NbSiTe in P4/nmm, No. 129 by r2SCAN+rVV10 => permittivity at 633 nm (ε1) 12, permittivity at 633 nm (ε2) 9.1
Mg4AlSn in P4/mmm by r2SCAN => permittivity at 633 nm (ε1) 30, permittivity at 633 nm (ε2) 16
Sc5Au2Ga2 in Cmce by r2SCAN => permittivity at 633 nm (ε1) -4.9, permittivity at 633 nm (ε2) 13
Sr2Pd2Bi in Immm, No. 71 by r2SCAN+rVV10 => permittivity at 633 nm (ε1) 6.5, permittivity at 633 nm (ε2) 17
LaPt5Sb in R-3 by r2SCAN => permittivity at 633 nm (ε1) 2.0, permittivity at 633 nm (ε2) 28
Nb6AuIn in Pm-3, No. 200 by r2SCAN => permittivity at 633 nm (ε1) -6.2, permittivity at 633 nm (ε2) 33
Nb5Ru6Au in Immm, No. 71 by r2SCAN => permittivity at 633 nm (ε1) 15, permittivity at 633 nm (ε2) 38
Zr3Pt in Pm-3n by r2SCAN => permittivity at 633 nm (ε1) -8.6, permittivity at 633 nm (ε2) 31
PtAuZn2 in P4/mmm by r2SCAN => permittivity at 633 nm (ε1) -12, permittivity at 633 nm (ε2) 7.5
CaRh2As2 in P4/nmm, No. 129 by r2SCAN => permittivity at 633 nm (ε1) -5.7, permittivity at 633 nm (ε2) 11
Ti2MoZn in P4/mmm, No. 123 by r2SCAN => permittivity at 633 nm (ε1) 7.5, permittivity at 633 nm (ε2) 22
Ag5Au4Al2 in P2/m, No. 10 by r2SCAN => permittivity at 633 nm (ε1) -15, permittivity at 633 nm (ε2) 17